clean Mo(110) compared with amorphous SiO₂ with an OH density of 4.1 nm⁻², initial uptake of Mo(CO)6 after the inhibitor bis(dimethylamino)dimethylsilane (100 Pa; a full layer wherever it stays), precursor partial pressure 10 Pa
functional: transition-state theory on r²SCAN+rVV10 (no better than guessing on published processes)
remark: this method missed its lab check on sticking probabilities; first steps on ideal surfaces, not a film's selectivity; one patch of a glass that a learned potential made; the slab has a lower form; this approach missed its lab check on selectivity; uptake on Mo(110) is rough; uptake on SiO2 may be too high
log10 of the ratio of the uptake rate on Mo(110) to that on SiO₂ at 150 °C: 7.6
log10 of the ratio of the uptake rate on Mo(110) to that on SiO₂ at 250 °C: 5.8
log10 of the ratio of the uptake rate on Mo(110) to that on SiO₂ at 350 °C: 4.6